* reduced-density amorphous InGaZnO₄ (ρ = 4.75 g cm⁻³), In atom (neighbours O at 2.08, 2.20, 2.25 and 2.30 Å; nearest metal Ga at 2.91 Å; 2.83 Å from the defect) with the most spin in its sphere at an O vacancy holding one H (charge 0; as H on metal; the missing O was bonded to 1 In, 1 Ga and 1 Zn; nearest metals Zn at 1.7 Å, Ga at 1.9 Å, In at 2.8 Å, Ga at 3.2 Å and Zn at 3.7 Å): LAK on r²SCAN geometries (remark: a learned potential made the glass; it may ionize in a larger cell; this form is never the stable one in HSE06) net s spin on the atom (in its PAW sphere) 0.141 electrons, net p spin on the atom (in its PAW sphere) 0.061 electrons, net d spin on the atom (in its PAW sphere) 0.005 electrons